Computed values

At the r2SCAN+U level, kieserite-type CoSeO₄·H₂O shows a density of 3.80 g/cm³ and an energy above competing phases of -27 meV/atom.
At the r²SCAN level, Ta₃Si₂N₆ in P6₃/mmc shows a density of 9.58 g/cm³, an energy above competing phases of 73 meV/atom, a cohesive energy of 6.87 eV/atom and a states at Fermi level of 0.32 per eV per atom.
At the r²SCAN level, Y₃AlB in Pm-3m shows a density of 4.01 g/cm³, an energy above competing phases of 163 meV/atom, a cohesive energy of 4.66 eV/atom and a states at Fermi level of 1.04 per eV per atom.
At the r2SCAN+U level, CuVO₃ in R3c shows a density of 5.37 g/cm³.
According to r2SCAN+D4, W₂Si₃As₃S₄ in P-3 has a density of 5.31 g/cm³ and an energy above competing phases of 18 meV/atom.
At the r2SCAN+rVV10 level, OF₂ in Aea2 shows a density of 2.16 g/cm³ and a cohesive energy of 1.56 eV/atom.
At the r²SCAN level, Sn₆GeAs₇ in R-3 shows a density of 6.71 g/cm³, an energy above competing phases of 63 meV/atom, a cohesive energy of 3.12 eV/atom and a states at Fermi level of 0.31 per eV per atom.
According to r²SCAN, TlAu₂InTe₄ in I222 has a density of 7.55 g/cm³, an energy above competing phases of 81 meV/atom and a cohesive energy of 2.77 eV/atom.